Simulation summary

The (110) surface of LiMgTa4O12 [Cmmm] was studied in DFT-r2SCAN, where its surface energy per unit area equals 0.90 J m⁻².
The (311) surface of Sc-Os-Ir compound Sc2OsIr [Fm-3m, No. 225] (another cut) was studied in DFT-r2SCAN, where its surface energy per unit area equals 2.46 J m⁻².
The (110) surface of Ba2PtAu [Fm-3m] was studied in DFT-PBE, where its surface energy per unit area equals 0.43 J m⁻².
The (001) surface of Ba4Ge4H [Pmmn] was studied in r2SCAN+rVV10, where its surface energy per unit area equals 0.38 J m⁻².
Within DFT-r2SCAN, the (100) surface of Ba2CaPd2 [P4/mbm] is found to have a surface energy per unit area of 0.49 J m⁻².
Within r2SCAN+rVV10, the (110) surface of BaSiH2 [Pnma] is found to have a surface energy per unit area of 0.66 J m⁻².
Within DFT-PBE, the (331) surface of Heusler CuAuZn2 [Fm-3m] is found to have a surface energy per unit area of 0.94 J m⁻².
The (001) surface of La3Si2 [P4/mbm] was studied in DFT-PBE, where its surface energy per unit area equals 0.95 J m⁻².
Within DFT-r2SCAN, the (001) surface of Sr-Lu-Pd-Ag compound SrLuPd2Ag [Pmmn, No. 59] is found to have a surface energy per unit area of 0.69 J m⁻².
Within r2SCAN+rVV10, the (0001) surface of mercury cadmium chloride (Hg2Cd3Cl10) [R-3m, No. 166] (another cut) is found to have a surface energy per unit area of 0.11 J m⁻².
Within DFT-r2SCAN, the (101) surface of lanthanum rhodium silicide (LaRh3Si2) [Imma, No. 74] is found to have a surface energy per unit area of 1.68 J m⁻².
Within r2SCAN+rVV10, the (0001) surface of CdI2-type MgBr2 [P-3m1] is found to have a surface energy per unit area of 0.10 J m⁻².